Task: estimate the r²SCAN+rVV10 result for Sc2NiS (scandium nickel sulfide) (space group Cmcm).
Answer: shear modulus 49 GPa and E 128 GPa

Q: What does r2SCAN give for the (100) facet of SrLa2Te4 (strontium lanthanum telluride) (space group I-42d) (remark: may be polar)?
A: The E_surf is 0.6 J m⁻².

Q: What does r2SCAN give for Rb2TiTeO6 (space group R3)?
A: The ΔHf is -2.1 eV atom⁻¹.

Q: What does r2SCAN give for BaGa(BO3)F2 (space group P63/m)?
A: The compression modulus is 78 GPa.

Task: estimate the rev-vdW-DF2 result for Y5CSe4 (space group I4/m).
Answer: ΔHf -1.6 eV atom⁻¹

Task: estimate the HSE06 result for SrLa4Al4TiO15 (space group Pmma).
Answer: calculated E_gap 3.7 eV

Q: What does r²SCAN+rVV10 give for calcite-type AlBO3 (space group R-3c)?
A: The ΔHf is -3.0 eV atom⁻¹.

Q: What does HSE06 give for BaCdSbF (space group P4/nmm)?
A: The calculated E_gap is 0.9 eV.